At the r2SCAN+rVV10 level, a free-standing (001) slab of polar orthorhombic (Pca21) Hf0.5Zr0.5O2 with 6 cation layers (polar axis c, Hf and Zr in alternate planes, 1×2 cell, with 2 × (OH⁻ added on the positive face and H⁺ added on the negative face), doped with 1 Zn for Hf and 1 O vacancy per 53 Å² cell, dopants in the outermost cation layer at the polarization's positive face) (remark: not checked against measurements; the doped film is only metastable) shows a solution energy (taking up wurtzite ZnO and giving off monoclinic HfO2) of 0.337 eV per Zn.
At the r2SCAN on r2SCAN+rVV10 geometries level, a freestanding Ga2O3 membrane with (100) faces and 6 cation layers, taken from the β polymorph (C2/m) (indexed on a 12.2 × 3.0 × 5.8 Å cell, 2×1 cell, bare, doped with 2 Zn for Ga and 1 O vacancy per 35 Å² cell, dopants in the second cation layer) (remark: not checked against measurements) shows a solution energy (taking up wurtzite ZnO and giving off β-Ga2O3) of 0.817 eV per Zn and a change on doping in the vacuum-level step (face near the dopants minus far face) of -0.09 eV.